Crystal  Case  Method  Remark  Energy of the crystal that it was cut from relative to the bulk monoclinic (P21/c) phase [meV per cation]
free-standing HfO2 slab (parent phase: tetragonal P42/nmc, orientation: (100), cation layers: 8)  bare surfaces, 2 × 1 lateral supercell, indices for lattice parameters 3.6, 3.6 and 5.2 Å  one-shot HSE06 on r2SCAN+rVV10 orbitals and geometries  not checked against measurements  155.5
a free-standing (010) film of 2 cation layers cut from polar orthorhombic (Pca21) ZrO2  polar axis c, in-plane lattice relaxed, with areas as cut, bare  r2SCAN on r2SCAN+rVV10 geometries  not checked against measurements  50.0